1. CsAgMoS4 (F-43m): DFT (r2SCAN) electron effective mass m* 1.46 m_0
2. monoclinic MoWHf2N4 (C2/m): DFT (r2SCAN) computed energy gap 0.00 eV
3. WC (P63mc): DFT (PBE) electronic DOS in a window of about ±0.4 eV centered on the Fermi energy 0.506 states/eV per atom
4. orthorhombic ZnSiO3 (Pmn21): hybrid DFT (HSE06) computed energy gap 4.44 eV
5. cubic NbSnBaKO6 (F-43m): DFT-LDA (remark: doubtful: it includes the strain energy of another functional's geometry) enthalpy of formation -2.76 eV per atom
6. cubic NaMoCs2F6 (Fm-3m), (111) biaxial strain, ε_∥ = +2.4%, ε_⊥ = 0: DFT (PBEsol) magnetization M 0.30 μB per atom
7. Cu2ZnSnS3Se (P1), P1 order with 42% unlike pairs: DFT (PBEsol) average volume per atom 20.2 A^3/atom
8. Ba3Si2 (P43212): PET-OMAD-S (machine-learned potential) enthalpy of formation -0.41 eV per atom